DFT results

Within DFT-HSE06, TlAg3CdTiO6 in P-6c2 is found to have a formation energy of -1.11 eV/atom.
Within r2SCAN+rVV10, SiBAsO6 in P21 is found to have a formation energy of -2.22 eV/atom.
VNiSi in Pnma was studied in DFT-r2SCAN, where its largest atomic moment equals 1.33 μB, its magnetisation equals 0.00 T, its size of the spin polarisation at Fermi level equals 0.00 % and its lead of parallel spins over the best other order equals -42 meV per magnetic atom.
Within DFT-r2SCAN, tungsten disilicide in C2/m is found to have a density of 9.38 g/cm³, an energy above competing phases of 111 meV/atom, a cohesive energy of 5.97 eV/atom and a states at Fermi level of 0.15 per eV per atom. Experimentally, WSi2 (I4/mmm) has a density of 9.8 g/cm³.
Within DFT-r2SCAN, a (01-11) slab of BeSi2C2 in P3m1 is found to have a surface energy of 1.87 J/m2.
Within r2SCAN+rVV10, the (110) surface of NaMg2InTe4 in I-42m is found to have a surface energy of 0.42 J/m2.
Within DFT-r2SCAN, Ir5Be3Si2 in I4/m is found to have a formation energy of -0.75 eV/atom.
K2BiPaO6 in P23 was studied in DFT-r2SCAN, where its density equals 5.63 g/cm³, its energy above competing phases equals 80 meV/atom and its cohesive energy equals 4.99 eV/atom.